Simulation summary

Sr2ZrO2Se2 [I4/mmm, tetragonal] was studied in SevenNet-0 (machine-learned potential), where its minimum optical phonon frequency ω_min at the Γ point (imaginary modes negative) equals 56.59 cm-1.
Within PET-OMat-S (machine-learned potential), CoPt [P-3m1, trigonal] is found to have a minimum optical phonon frequency ω_min at the Γ point (imaginary modes negative) of 49.28 cm-1.
Within HSE06, L12 TiPd3 (+2.4% biaxial strain in the (111) plane) is found to have a minimum optical phonon frequency ω_min at the Γ point (imaginary modes negative) of 90.35 cm-1.
Within PBEsol, beta-cristobalite silica [I-42d, tetragonal] is found to have a minimum optical phonon frequency ω_min at the Γ point (imaginary modes negative) of 125.4 cm-1, a one-third of the trace of the high-frequency dielectric tensor of 2.221, a directionally averaged long-wavelength refractive index of 1.490 and a birefringence (n_e − n_o) of 0.003. Experimentally, SiO2 (amorphous) has a refractive index of 1.46 (glass). Experimentally, SiO2 (quartz (amethyst), P3121) has a size of the birefringence of 0.009 (single crystal). Experimentally, SiO2 (α-quartz, P3121) has an electronic permittivity of 2.4.
Sc4ZrAg [P4/mmm, tetragonal] was studied in HSE06, where its minimum optical phonon frequency ω_min at the Γ point (imaginary modes negative) equals 68.12 cm-1.
Within PET-MAD-S 1.6 (machine-learned potential), La2CuAu3Pb4 [P-4m2] is found to have a minimum optical phonon frequency ω_min at the Γ point (imaginary modes negative) of -47.90 cm-1.
Ca2CrAs3 [P-1, triclinic] was studied in PBEsol, where its minimum optical phonon frequency ω_min at the Γ point (imaginary modes negative) equals 67.75 cm-1.
Pd3IrGe4 [C2/m, monoclinic] was studied in MACE-MPA-0 (machine-learned potential), where its minimum optical phonon frequency ω_min at the Γ point (imaginary modes negative) equals -50.67 cm-1.